DFT results

Calculations on Ba₂Ag₃Ga in #44 with r²SCAN yield a DOS at E_F of 0.64 per eV per atom.
With r2SCAN+rVV10, we obtain for Ni2ScTe3 in P21/m a DOS at E_F of 0.66 per eV per atom.
Calculations on Hf₂Co₇ in #69 with r²SCAN yield a DOS at E_F of 0.93 per eV per atom.
With r²SCAN, we obtain for Ba₂Mg₁₂Au₇ in #174 a DOS at E_F of 0.44 per eV per atom.